First-principles data

ErSBr (#59)
functional: PET-OMat-S+D3(BJ) (machine-learned potential)
remark: doubtful: the cell is unstable against strain in DFT
polycrystalline shear modulus in the Voigt-Reuss-Hill approximation: 16.90 GPa
VRH Young's modulus: 41.10 GPa
ν_VRH: 0.216

GaHg2AgTe4 (#121)
functional: PET-OMat-S (machine-learned potential)
polycrystalline shear modulus in the Voigt-Reuss-Hill approximation: 14.74 GPa
VRH Young's modulus: 38.83 GPa
C11: 48.28 GPa
C12: 29.91 GPa
C13: 29.44 GPa
C33: 44.78 GPa

PoAsBr (#156)
functional: r2SCAN+D3(BJ)
polycrystalline shear modulus in the Voigt-Reuss-Hill approximation: 21.27 GPa
VRH Young's modulus: 53.75 GPa
C11: 79.19 GPa
C12: 21.75 GPa
C13: 24.92 GPa

MgNi2 (Pnma)
functional: MACE-MPA-0 (machine-learned potential)
polycrystalline shear modulus in the Voigt-Reuss-Hill approximation: 50.74 GPa
VRH Young's modulus: 131.9 GPa
ν_VRH: 0.300
longitudinal sound velocity vl (polycrystalline): 5.395 km s⁻¹
transverse elastic wave velocity in the polycrystal: 2.883 km s⁻¹
elastic Debye temperature θD: 409.4 K

V2FeSi2 (#127)
functional: PET-OMat-S (machine-learned potential)
remark: doubtful: it relaxed to a cell whose proportions differ from the given one's by over 8%
polycrystalline shear modulus in the Voigt-Reuss-Hill approximation: 99.60 GPa
VRH Young's modulus: 253.5 GPa
C11: 347.9 GPa
C12: 113.8 GPa
C13: 153.2 GPa
C33: 192.6 GPa

AuMgBaSi2 (#119)
functional: MACE-MPA-0 (machine-learned potential)
polycrystalline shear modulus in the Voigt-Reuss-Hill approximation: 39.70 GPa
VRH Young's modulus: 98.98 GPa
C11: 111.0 GPa
C12: 30.17 GPa
C13: 48.38 GPa
C33: 111.9 GPa

Bi2ZnK2Rb2 (#166)
functional: DFT (PBEsol)
polycrystalline shear modulus in the Voigt-Reuss-Hill approximation: 5.54 GPa
VRH Young's modulus: 14.37 GPa
C11: 21.46 GPa
C12: 7.36 GPa
C13: 4.68 GPa

InMgAsSe (#160)
functional: DFT (PBEsol)
polycrystalline shear modulus in the Voigt-Reuss-Hill approximation: 19.94 GPa
VRH Young's modulus: 52.88 GPa
C11: 86.97 GPa
C12: 38.49 GPa
C13: 30.72 GPa